DFT results

crystal  space group  case  theory  result
Ru4IrCo  P3m1  -  DFT (PBEsol)  DOS near E_F (about ±0.2 eV) 0.884 states/eV per atom; DOS spin polarization near E_F -3.78 %; maximum spin magnetic moment on a single atom 1.246 Bohr magnetons
Ti2CoPtSi2  R3m  on the lattice of Ti2CoNiSi2  DFT (r2SCAN)  DOS near E_F (about ±0.2 eV) 0.487 states/eV per atom
NbHfCS  P3m1  -  DFT (r2SCAN)  DOS near E_F (about ±0.4 eV) 0.323 states/eV per atom; energy relative to the P-6m2 ordering 3.556 meV/atom
La2Cs2TeSe3  P3m1  -  optPBE-vdW  compression modulus 30 GPa